{"formula": "Cs2LiY4CuTa8O28", "sg": "P2", "xc": "HSE06 hybrid DFT", "average volume per atom [Å3/atom]": 14.3}
{"formula": "HoCu4Ag", "sg": "F-43m", "xc": "r2SCAN meta-GGA", "average volume per atom [Å3/atom]": 14.6}
{"formula": "CaMoB4", "sg": "Pbam", "xc": "r2SCAN meta-GGA", "average volume per atom [Å3/atom]": 10.6}
{"formula": "Cu3In", "sg": "Pm-3m", "xc": "r2SCAN meta-GGA", "average volume per atom [Å3/atom]": 13.8}